Calculated properties

A Sb substitutional on vanadium (12-fold site) in V$_{5}$S$_{4}$ in I4/m, No. 87 (1 in every 15 substituted) was studied in HSEsol, where its density of states within about 0.4 eV of the Fermi energy equals 0.395 states/eV per atom.
Within r2SCAN+rVV10, a Zr substitutional on Ta (site 1 of 2) in 6R-tantalum(IV) selenide (1 in every 8 substituted) is found to have a cell length a of 3.501 Å, a length of lattice vector c of 37.96 Å, a mean distance between the dopant and its 6 nearest neighbours of 2.650 Å and an atomic volume change ΔΩ/Ω$_{0}$ of 1.733 %.
Within EV93, the LiTaIrAl (1 1 0) surface in F-43m, No. 216 (10.8 Å slab) is found to have a work function Φ of 3.4 eV.
Within HSE12, a Zr substitutional on Y in YMnNi$_{4}$ in F-43m, No. 216 (1 in every 4 substituted) is found to have a density of states within about 0.4 eV of the Fermi energy of 0.410 states/eV per atom, a spin polarisation of the electronic states near the Fermi level of -20.71 %, a total spin moment m$_{s}$ of the cell of 24.69 μ_B and a maximum site-projected spin moment of 4.430 μ_B.
A neutral vacancy on the O sublattice in Ba$_{2}$AuO$_{2}$Cl in R-3m, No. 166 (relative to the pure elements, supercell of 42 atoms) was studied in DFT-LDA (remark: doubtful: it includes the strain energy of another functional's geometry), where its E$_{f}$ equals 4.2 eV.
Within HSE06 hybrid DFT, Ba4N2F in R-3m is found to have a density of states within about 0.4 eV of the Fermi energy of 0.210 states/eV per atom.
Within HSE06 hybrid DFT, the L12-ordered CoPt$_{3}$ (1 1 1) surface (6.6 Å slab) (remark: doubtful: it includes the strain energy of another functional's geometry) is found to have a surface energy per unit area of 1.8 J m⁻².
A Te substitutional on P (site 3 of 4) in Hf$_{4}$Ni$_{3}$P$_{8}$ in P-4m2, No. 115 (Te doping level: 6.25%) was studied in r2SCAN meta-GGA, where its cell length a equals 3.586 Å, its length of lattice vector c equals 17.73 Å, its mean distance between the dopant and its 2 nearest neighbours equals 2.458 Å and its atomic volume change ΔΩ/Ω$_{0}$ equals 2.884 %.
Within r2SCAN meta-GGA, Nb$_{3}$VO$_{8}$ in Pm, No. 6 (remark: doubtful) is found to have a density of states within about 0.4 eV of the Fermi energy of 0.403 states/eV per atom.
Within HSE06 hybrid DFT, ordered SrCuSc$_{0.75}$Al$_{0.25}$N in I4mm, No. 107 is found to have a density of states within about 0.4 eV of the Fermi energy of 0.212 states/eV per atom and an energy of mixing ΔE$_{mix}$ (reference states: SrCuAlN and SrCuScN, both in space group P4/nmm) of 0.205 meV per atom.
TaW$_{6}$ in R-3, No. 148 was studied in PET-OMat-S (machine-learned potential) (remark: without LO-TO splitting), where its top zone-centre optical mode equals 195 cm-1.
The (001) surface of FrVTe2 in C2/c (11.3 Å film) was studied in r2SCAN meta-GGA, where its density of states within about 0.2 eV of the Fermi energy equals 0.336 states/eV per atom, its spin polarisation of the electronic states near the Fermi level equals 100 % and its maximum site-projected spin moment equals 2.214 μ_B.